First-principles data

crystal  space group  functional  ρλ along the worst axis [×10⁻¹⁶ Ω m²]
monoclinic Ca2O6SbSn  P2_1/m  DFT-r2SCAN  143
orthorhombic AlGa5Mn6  Cmmm  DFT-r2SCAN  28.7